Within B2GP-PLYP-D3(BJ)//ωB97X-D3(BJ), the loss of NH$_2$ from HfCl(NH$_2$)$_3$ to give HfCl(NH$_2$)$_2$ in the gas phase (remark: not checked against measurements) is found to have a bond dissociation energy at 0 K of 4.64 eV.
The band of the bend of OH bonded to Si (one mode per cell) at the reacting site after the step O-H* + InMe3 → O-InMe2* + CH4 on hydroxylated α-cristobalite SiO$_2$(101) (single silanols, 4.9 OH/nm²) (in-plane cell area of 1.6 nm²) was studied in PBEsol (remark: not checked against measurements; the product may have lower forms), where its IR intensity per cell from the dynamic dipole normal to the surface equals 43 km/mol.
The reaction Hf(NMe2)4 → Hf(NMe2)3* + NMe2* (Hf(NMe2)4 = tetrakis(dimethylamido)hafnium) at a full inhibitor layer of bis(dimethylamino)dimethylsilane (bound by SiMe2(NMe2)2 → SiC4H12N* + C2H6N*; 1.3 per nm²) on bare W(110) (1.48 nm² cell) was studied in rev-vdW-DF2//r2SCAN+rVV10 (remark: not checked against measurements; an unconfirmed saddle; the inhibitors move aside, over an unknown barrier), where its transition-state energy referenced to the reactants at infinite separation equals 1.69 eV, its E$_a$ from the adsorbed state equals 2.33 eV and its change in transition-state energy on inhibition, inhibited minus uninhibited, most favourable site on each surface equals 4.69 eV.
A Zr atom (bonded to 4 I, and to 3 O of the surface) of intact adsorbed ZrI4 on hydroxylated α-Al$_2$O$_3$ (0001) facet with bridge-bonded OH at a surface concentration of 15.3/nm² (surface coverage 0.73 nm⁻²) was studied in HSE06 ΔSCF on r2SCAN+rVV10 geometries (remark: not checked against measurements; less sure for a transition metal in a compound), where its Zr 3d5/2 chemical shift referenced to the zirconium atom bonded to 4 I in the free ZrI$_4$ molecule equals -1.95 eV.